First-principles data

Na2Zn(PO4)(OH) (space group P21/c); HSE06; calculated direct band gap: 5.64 eV
Sr4CdO5 (space group I4/m); r2SCAN; mass density: 5.54 g/cm3; energy above the lowest-energy combination of other phases: 19 meV per atom; E_coh: 4.86 eV atom⁻¹
half-Heusler hafnium nickel tin; the study of doping limits (r2SCAN+rVV10, against HSE06's band edges); upper limit of the Fermi level under n-type doping, measured down from the CBM: -1.00 eV; p-type doping limit above the VBM: -0.64 eV
Ca3AlAs3 (space group Pnma), interstitial H; r2SCAN+rVV10, against HSE06's band edges; ionization energy of the deepest defect level, measured from the nearer band edge: 0.57 eV; donor energy level below the bottom of the conduction band: 0.57 eV; acceptor level above the VBM: 0.76 eV; formation energy of H_i⁺ at the VBM: 0.62 eV
Ga8SbAs7 (space group F-43m), (331) surface; r2SCAN (remark: may be polar); surface energy γ: 0.85 J/m2
RbAu2Bi4 (space group P4_2/mnm); r2SCAN+rVV10; E_form: -0.12 eV atom⁻¹
Hf3CN2 (space group Immm); r2SCAN; E_form: -1.68 eV atom⁻¹
Ag3AsSe4 (space group Pmn2_1); evGW0 from r2SCAN; minimum vertical QP gap in eigenvalue-only self-consistent GW with fixed W (evGW0): 1.05 eV